First-principles data

tetragonal YNbO4, (001) biaxial strain, ε∥ = +2%, ε⊥ = 0 by mBJ (remark: doubtful) => hole mass (harmonic mean over directions) 2.546 m_e
C34H44 (P-1), at 1.5 GPa by LDA => hole mass (harmonic mean over directions) 5.123 m_e